First-principles data

| crystal | space group | case | theory | ¹³C isotropic hyperfine parameter a_iso [MHz] | b(¹³C) (where A∥ = a + 2b) [MHz] | local spin population from Voronoi analysis [electrons] |
|---|---|---|---|---|---|---|
| 4H-SiC | P63mc | Sc on Si's site next to interstitial O, 4H polytype, charge 0, spin 1/2, on the quasi-cubic site of Si, about Cs symmetry, nucleus: C with 3 Si at 1.82 to 1.84 Å and 1 Sc at 2.11 Å, 3.18 Å from the atom with the most spin | PBEsol on HSE06 geometries | 4.65 | 5.04 | 0.047 |